Calculated properties

| formula | system | functional | Li-Cl distance [Å] |
|---|---|---|---|
| gaseous LiCl⁻ | doublet, anion of: lithium chloride | ωB97X-D3(BJ) | 2.126 |